Computed values

Compound; Case; Theory; Remark; Quadrupole coupling C_Q of ⁷¹Ga [MHz]; Field-gradient asymmetry η
low-density a-InGaZnO4 model with ρ = 5.24 g·cm⁻³; "Ga atom (neighbours O at 1.92, 1.93, 2.03 and 2.15 Å; H at 1.59 Å; nearest metal Zn at 2.95 Å; 1.59 Å from the defect) at an O vacancy holding two H (charge 0; as two H on metals; the missing O was bonded to 2 Ga and 1 Zn; nearest metals Ga at 1.9 Å, Zn at 2.1 Å, Ga at 2.2 Å, In at 3.4 Å and Ga at 3.7 Å)"; r2SCAN; "such values missed their lab check; a learned potential made the glass; the sign means little, as η is near 1"; 14.6; 0.95